{"compound": "MoNiCu2 (110)", "space_group": "P4mm", "system": "7.3-Å-thick slab", "method": "LDA", "calculated band-gap energy [eV]": 0.00}
{"compound": "HfTa5W6 (001)", "space_group": "Immm", "system": "6.8-Å-thick slab", "method": "GAM", "calculated band-gap energy [eV]": 0.00}
{"compound": "Mg2ZnCoF8", "space_group": "P-1", "method": "LDA", "calculated band-gap energy [eV]": 0.00}
{"compound": "Heusler NbCo2Al", "space_group": "Fm-3m", "method": "HSE", "calculated band-gap energy [eV]": 0.00}
{"compound": "GdPdAl", "system": "thin film exposing the (10-10) face, ≈12 Å thick, Gd → Sc substitution at the outermost Gd sites", "method": "GGA-PBEsol", "calculated band-gap energy [eV]": 0.00}
{"compound": "Nb2Co3Zn2 (10-11)", "space_group": "R-3m", "system": "10.7-Å-thick slab", "method": "GGA-PBEsol", "calculated band-gap energy [eV]": 0.00}
{"compound": "Na2H6PtO6", "space_group": "P-3", "system": "sheet, 2 layers", "method": "HISS+SOC", "calculated band-gap energy [eV]": 5.72}
{"compound": "Nb2CuC (11-20)", "space_group": "P6_3/mmc", "system": "6.2-Å-thick slab", "method": "N12", "calculated band-gap energy [eV]": 0.00}
{"compound": "Ni7GaAs2", "space_group": "I4/mmm", "method": "r²SCAN", "calculated band-gap energy [eV]": 0.00}
{"compound": "Y8P4Te3Se", "space_group": "Imm2", "method": "r²SCAN", "calculated band-gap energy [eV]": 0.00}
{"compound": "Au2GeBi2", "space_group": "P-1", "system": "(100) surface, 7.9 Å film", "method": "HSE12s", "calculated band-gap energy [eV]": 0.00}
{"compound": "BeHgS2 (100)", "space_group": "Pmn2_1", "system": "5.5-Å-thick slab", "method": "r²SCAN", "calculated band-gap energy [eV]": 2.34}
{"compound": "Hf3SnSe8", "space_group": "P2/m", "method": "optB86b-vdW", "calculated band-gap energy [eV]": 0.00}
{"compound": "Ti4NiAl7 (001)", "space_group": "Immm", "system": "12.0-Å-thick slab", "method": "HSEsol", "calculated band-gap energy [eV]": 0.00}
{"compound": "RuCo2Ni2Al5", "space_group": "Cm", "method": "HSE", "calculated band-gap energy [eV]": 0.00}
{"compound": "YC", "space_group": "C2/m", "method": "HSE12s", "calculated band-gap energy [eV]": 0.00}